DFT results

## cubic Cu1 In1 Ni4 (F-43m), neutral point defect Hᵢ, pure-element reservoirs, 24-atom supercell
BLYP results
remark: not the ground state; doubtful: it includes the strain energy of another functional's geometry
defect formation energy: 0.43 eV

## Pt2AgSn4 (R-3m), Ga substituting for Sn (4-fold site), 1 in 16
DFT-PBEsol results
energy of substitution: -0.12 eV

## monoclinic C2 Sc2 V1(110) surface (C2/c), 9.1 Å thick
DFT-PBEsol results
surface energy γ: 2.39 J/m^2

## tetragonal Ga3 Mg1 Pt1(100) surface (I4mm), 5.7 Å thick
DFT-HSE06 results
remark: doubtful: it includes the strain energy of another functional's geometry
surface energy γ: 0.96 J/m^2

## PtIn2 (Fm-3m), Si substituting for In, 1 in 16
DFT-r2SCAN results
mean density of states in a window of roughly ±0.4 eV centred on EF: 0.394 states/eV per atom

## trigonal Al7 Ga1 Sb8 (P3m1), point defect Ti_Al (site 3 of 7), 1 of 21 replaced
DFT-HSE06 results
remark: doubtful
computed max. energy gap near EF: 0.478 eV

## rhombohedral Mg2 Se1 Te1 (R-3m)
MACE-MPA-0 (machine-learned potential) results
lowest zone-center optical phonon frequency (negative if imaginary): 65.17 cm^-1

## rhombohedral Al2 As1 P1 (R3m), neutral point defect P_As (site 2 of 4), pure-element reservoirs, 48-atom supercell
DFT-PBEsol results
defect formation energy: -0.30 eV

## Ni2VPO7 (Cm)
DFT-r2SCAN results
computed max. energy gap near EF: 1.837 eV
computed energy gap between occupied and unoccupied states: 1.837 eV

## NbPd4 (I4/m)
DFT-PBEsol results
lowest zone-center optical phonon frequency (negative if imaginary): 137.5 cm^-1

## triclinic Au5 Ga1 Sn4 (P1)
r²SCAN+rVV10 results
mean density of states in a window of roughly ±0.4 eV centred on EF: 0.383 states/eV per atom

## monoclinic La1 O4 Ta1 (C2/c)
MS2 results
remark: doubtful: it includes the strain energy of another functional's geometry
formation energy from the elements: -3.39 eV atom⁻¹

## Ta4Mo3 (I4/mmm)
DFT-HSE06 results
mean density of states in a window of roughly ±0.4 eV centred on EF: 0.765 states/eV per atom

## tetragonal H4 I1 P1 (P4/nmm), isolated sheet, 2-layer-thick film
HSE06+D3 results
E_vac − E_CBM: 3.04 eV

## monoclinic Pt5 Rh3 (C2), neutral point defect v_Rh (next to 8 Pt and 4 Rh), 32-atom host supercell, Rh-rich regime
DFT-PBEsol results
defect formation energy: 1.15 eV

## rhombohedral In1 Pd2 Rh1 Sc4 (R-3m), point defect Au_Pd, 1 of 8 replaced
r²SCAN+SOC results
mean density of states in a window of roughly ±0.4 eV centred on EF: 0.590 states/eV per atom

## La4HfZrO10 (Amm2), neutral O vacancy (next to 1 Hf), 48-atom cell, from the pure elements
DFT (LDA) results
remark: doubtful: it includes the strain energy of another functional's geometry
defect formation energy: 7.02 eV

## monoclinic In1 Pd2(110) surface (C2/m), 7.4 Å thick
DFT-r2SCAN results
mean density of states in a window of roughly ±0.2 eV centred on EF: 0.463 states/eV per atom

## cubic Hf1 K2 O6 Po1 (Fm-3m), point defect Zr_Hf, 1 of 4 replaced
DD-r²SCANH results
computed energy gap between occupied and unoccupied states: 2.845 eV

## tetragonal Mo1 Nb1 Ta1 W1 (P4mm)
DFT-PBEsol results
lowest zone-center optical phonon frequency (negative if imaginary): 124.8 cm^-1

## TiNbCN (C2/m), (110) surface, 7.8 Å film
vdW-DF3-opt1 results
work function Φ: 3.51 eV

## tetragonal Nb1 Si2 Ti2 (P4/mbm), point defect Mn_Ti, 1 of 12 replaced
DFT-HSE06 results
remark: doubtful: it includes the strain energy of another functional's geometry
energy of substitution: 2.05 eV

## orthorhombic Al1 Sr2 Zn7 (C222), point defect Ba_Sr, 1 of 6 replaced
DFT-HSE06 results
mean density of states in a window of roughly ±0.4 eV centred on EF: 0.416 states/eV per atom

## tetragonal Ba1 Cu1 Ga3 (I4mm), neutral point defect v_Cu, pure-element reservoirs, 25-atom supercell
DFT (LDA) results
remark: doubtful: it includes the strain energy of another functional's geometry
defect formation energy: 0.73 eV